First-principles data

r²SCAN gives Mg3La3Pt2Ni (P-62m) an electronic density of states near the Fermi level (within about 0.2 eV) of 0.750 states/eV per atom. HSE gives ScNi2 (Fd-3m) (+2% uniaxial strain along [001]) an electronic density of states near the Fermi level (within about 0.2 eV) of 0.454 states/eV per atom. rev-vdW-DF2 predicts that MnTiTe4 (P-3m1) (-1.5% biaxial strain parallel to (0001)) has an electronic density of states near the Fermi level (within about 0.2 eV) of 0.590 states/eV per atom, a degree of spin polarisation around EF of -23.92 %, a max. atomic spin moment ms of 2.685 μB, a magnetocrystalline anisotropy energy (positive for an easy axis) of 0.244 meV atom⁻¹, a magneto-crystalline anisotropy energy (MAE) per volume (positive values favour an easy axis) of 1.540 MJ/m³ and an atomic orbital magnetic moment (most magnetic element) of 0.069 μB. r²SCAN gives TiGe3 (Cmcm) an electronic density of states near the Fermi level (within about 0.2 eV) of 0.341 states/eV per atom, a shear modulus (VRH average) of 66.40 GPa, an E_VRH of 164.3 GPa, a polycrystalline Poisson's ratio ν (Hill average) of 0.237, an isotropic aggregate VP of 5.410 km/s and a polycrystalline transverse sound velocity of 3.176 km/s.